Computed values

* manganese palladium telluride MnPdTe2 [P-3m1], (11-20) face, 8.3 Å thick film: PW91 net spin moment 0.9 μB per atom